{"compound": "AlInO3", "space_group": "R32, no. 155", "method": "HSEsol", "calculated band gap [eV]": 4.1}
{"compound": "C4HfMoTi2", "space_group": "C2/m, no. 12", "system": "+2.4% uniaxial strain along [010]", "method": "r²SCAN", "longest distance from Hf to its first shell of neighbours [Å]": 2.262, "mean transverse strain [%]": -0.494}
{"compound": "VHf2NbO8", "space_group": "I-4", "method": "PET-OMat-S (machine-learned potential)", "remark": "without LO-TO splitting", "highest zone-center phonon frequency [cm-1]": 761}
{"compound": "AgMo", "space_group": "Cmmm, no. 65", "system": "-2.4% uniaxial strain along [100]", "method": "LDA", "calculated band gap [eV]": 0.0}
{"compound": "BiSbTe3", "space_group": "R3m, no. 160", "system": "at 3 GPa", "method": "PBE+D3(BJ)", "volume [Å³/atom]": 30}
{"compound": "InO6Sc3", "space_group": "R3, no. 146", "system": "+1% biaxial strain in the (0001) plane", "method": "GGA-PBEsol", "energy relative to the unstrained cell [meV/atom]": 2.555, "mean in-plane stress, positive in tension [GPa]": 3.431}
{"compound": "TaAs (tantalum arsenide)", "space_group": "I41md, no. 109", "method": "PET-OMat-S (machine-learned potential)", "lowest optical phonon at the zone centre (negative if imaginary) [cm⁻¹]": 121.9}
{"compound": "InN2Sc", "space_group": "R-3m, no. 166", "method": "GGA-PBE", "shear modulus (Hill average) [GPa]": 100.0, "Young's modulus (Hill average) [GPa]": 251.7, "elastic constant C11 [GPa]": 351.2, "elastic constant C12 [GPa]": 98.52, "elastic constant C13 [GPa]": 83.18}
{"compound": "RhPt", "space_group": "R-3m", "system": "+1.6% biaxial strain in the (0001) plane", "method": "PET-MAD-S 1.6 (machine-learned potential)", "volume [Å³/atom]": 15}
{"compound": "S2Sc2SnTe2", "space_group": "I-4m2, no. 119", "method": "GGA-PBE", "formation energy [eV/atom]": -1.0}
{"compound": "BiBr6V", "system": "free-standing 2D crystal, +2% uniaxial strain along a shortest lattice vector", "method": "GGA-PBE", "ionization energy [eV]": 5.8}
{"compound": "NbAs", "space_group": "I41md", "method": "GGA-PBEsol", "shear modulus (Hill average) [GPa]": 91.76, "Young's modulus (Hill average) [GPa]": 234.8, "elastic constant C11 [GPa]": 292.7, "elastic constant C12 [GPa]": 158.8, "elastic constant C13 [GPa]": 117.6, "elastic constant C33 [GPa]": 242.0}
{"compound": "GeO8SiSn2", "space_group": "Cmm2, no. 35", "method": "GGA-PBEsol", "remark": "without LO-TO splitting", "highest zone-center phonon frequency [cm-1]": 811}
{"compound": "SnSSe", "space_group": "P21/m", "method": "PBE+D3(BJ)", "shortest distance from Sn to its first shell of neighbours [Å]": 2.592, "longest distance from Sn to its first shell of neighbours [Å]": 2.719}
{"compound": "La2O6ScTi", "space_group": "P4/mmm, no. 123", "method": "LAK", "remark": "doubtful", "net magnetic moment [μB/atom]": 0.1}
{"compound": "BiS3Sb", "system": "free-standing 2D crystal, on the lattice of BiSbSe3", "method": "GGA-PBEsol", "calculated band gap [eV]": 0.5}